| Compound | Symmetry | Method | Calculated direct band gap [eV] |
|---|---|---|---|
| K2W2O7 | P21/c | HSE06 hybrid DFT | 4.419 |